{"formula": "Zr3Ti3In2C2", "sg": "P-4m2", "xc": "GGA-PBE", "density of states within about 0.2 eV of the Fermi level [states/eV per atom]": 0.664}
{"formula": "SnGeBi₄Te₈", "case": "atomically thin sheet", "xc": "HSE06@PBE", "electron affinity [eV]": 4.17}